DFT results

crystal	case	functional	remark	O 1s BE(defective) − BE(pristine), initial state only, 2-atom mean for the lower-valued of 2 kinds of site at 1.8 Å from the defect centre [eV]	initial-state ΔE_B(O 1s) w.r.t. perfect crystal (avg. of 2 atoms at r = 1.8 Å from defect center, higher-valued of 2 site types at this r) [eV]	O 1s core-electron binding energy shift ΔCEBE referenced to defect-free bulk (initial-state model, mean of 2 atoms at a distance of 2.1 Å from the defect centre) [eV]	O 1s core-electron binding energy shift ΔCEBE referenced to defect-free bulk (initial-state model, mean of 2 atoms at a distance of 3.8 Å from the defect centre) [eV]
bixbyite diindium trioxide	Re at the In position (Re_In), net charge +4, at the In lattice position having 6 O atoms 2.13 to 2.23 Å away	DFT-r2SCAN	such values missed their lab check	3.10	3.20	2.14	1.48